compound & space group & theory & result & experiment \\
\hline
LiSr15(O2)16 & Cm & r2SCAN0 & density 4.65 g/cm3; E_hull (compound itself excluded from the hull) 34 meV atom⁻¹ & - \\
Sc2Os & I4/mmm & r2SCAN meta-GGA & density 7.67 g/cm3; E_hull (compound itself excluded from the hull) -20 meV atom⁻¹; E_coh per atom 5.83 eV atom⁻¹; total density of states (TDOS) at E_F 0.31 per eV per atom & - \\
CsHf8Nb8Si16Sb9Te7 & Cm & r2SCAN+rVV10 & density 7.05 g/cm3; E_hull (compound itself excluded from the hull) 44 meV atom⁻¹; E_coh per atom 5.28 eV atom⁻¹; total density of states (TDOS) at E_F 0.23 per eV per atom & - \\
Cu2TaNiTe4 & Fmm2 & r2SCAN+rVV10 & density 7.18 g/cm3; E_hull (compound itself excluded from the hull) 144 meV atom⁻¹; E_coh per atom 4.11 eV atom⁻¹; total density of states (TDOS) at E_F 0.16 per eV per atom & - \\
CaPbCdF6 & P3m1 & r2SCAN+rVV10 & density 6.09 g/cm3; E_hull (compound itself excluded from the hull) 27 meV atom⁻¹; E_coh per atom 4.44 eV atom⁻¹ & - \\
Ni4Cu2Be3Si3 & P63/mmc & r2SCAN meta-GGA & density 6.10 g/cm3; E_hull (compound itself excluded from the hull) 107 meV atom⁻¹; E_coh per atom 4.60 eV atom⁻¹; total density of states (TDOS) at E_F 0.26 per eV per atom & - \\
CsPb26Se26F & R3m & HSEsol & density 8.21 g/cm3 & - \\
RaHfN2 & I-42d & r2SCAN meta-GGA & density 8.94 g/cm3; E_hull (compound itself excluded from the hull) 57 meV atom⁻¹; E_coh per atom 5.76 eV atom⁻¹ & - \\
Tm6Ni16Si7 & Fm-3m & r2SCAN meta-GGA & density 9.20 g/cm3; E_hull (compound itself excluded from the hull) 3 meV atom⁻¹; total density of states (TDOS) at E_F 0.66 per eV per atom & - \\
NiAlSi & F-43m & r2SCAN meta-GGA & density 4.59 g/cm3; E_hull (compound itself excluded from the hull) -10 meV atom⁻¹; E_coh per atom 4.83 eV atom⁻¹; total density of states (TDOS) at E_F 0.33 per eV per atom & - \\
CoNiAs & Amm2 & r2SCAN meta-GGA & density 8.73 g/cm3; E_hull (compound itself excluded from the hull) 112 meV atom⁻¹; E_coh per atom 4.19 eV atom⁻¹; total density of states (TDOS) at E_F 0.34 per eV per atom & - \\
beryllium silicate (Be2SiO4) & R-3 & r2SCAN meta-GGA & density 2.96 g/cm3; E_hull (compound itself excluded from the hull) -17 meV atom⁻¹; E_coh per atom 6.36 eV atom⁻¹ & density 3 g/cm³ (phenakite, natural, approximate) \\
AgZn3GaS5 & P1 & r2SCAN meta-GGA & density 4.36 g/cm3; E_hull (compound itself excluded from the hull) 13 meV atom⁻¹; E_coh per atom 3.32 eV atom⁻¹ & - \\
TiAl4C4 & P-3m1 & r2SCAN meta-GGA & density 3.39 g/cm3; E_hull (compound itself excluded from the hull) 63 meV atom⁻¹; E_coh per atom 5.83 eV atom⁻¹; total density of states (TDOS) at E_F 0.17 per eV per atom & - \\
RbTaNb2O8 & P1 & r2SCAN+rVV10 & density 6.45 g/cm3; E_hull (compound itself excluded from the hull) 2 meV atom⁻¹; E_coh per atom 6.73 eV atom⁻¹ & - \\
NbMoO4 & Pbcn & r2SCAN meta-GGA & density 6.21 g/cm3; E_hull (compound itself excluded from the hull) 3 meV atom⁻¹; E_coh per atom 6.38 eV atom⁻¹ & - \\
HgIn2HfS6 & I41/amd & r2SCAN+rVV10 & density 5.65 g/cm3; E_coh per atom 4.06 eV atom⁻¹ & - \\
SrCuRhS3 & P-31m & r2SCAN meta-GGA & density 4.93 g/cm3; E_hull (compound itself excluded from the hull) 105 meV atom⁻¹; E_coh per atom 4.39 eV atom⁻¹ & - \\
Th3As2Se & Immm & GGA-PBEsol & density 9.86 g/cm3; E_hull (compound itself excluded from the hull) 0 meV atom⁻¹; total density of states (TDOS) at E_F 0.64 per eV per atom & - \\
Zn3W3O8 & R-3m & r2SCAN meta-GGA & density 7.83 g/cm3; E_hull (compound itself excluded from the hull) 68 meV atom⁻¹; E_coh per atom 5.43 eV atom⁻¹ & - \\
MnGa(AsF6)F6 & P1 & r2SCAN+U+rVV10 & density 4.04 g/cm3; E_hull (compound itself excluded from the hull) 44 meV atom⁻¹ & - \\
RbPd3GeSi & Ima2 & r2SCAN meta-GGA & density 7.40 g/cm3; E_hull (compound itself excluded from the hull) 53 meV atom⁻¹; E_coh per atom 4.08 eV atom⁻¹; total density of states (TDOS) at E_F 0.17 per eV per atom & - \\
TlLaTe2 & R-3m & r2SCAN+rVV10 & density 6.63 g/cm3; E_hull (compound itself excluded from the hull) -5 meV atom⁻¹; E_coh per atom 4.20 eV atom⁻¹ & - \\
Sr2CdS3 & P-3m1 & r2SCAN+rVV10 & density 4.33 g/cm3; E_hull (compound itself excluded from the hull) 48 meV atom⁻¹; E_coh per atom 4.27 eV atom⁻¹ & - \\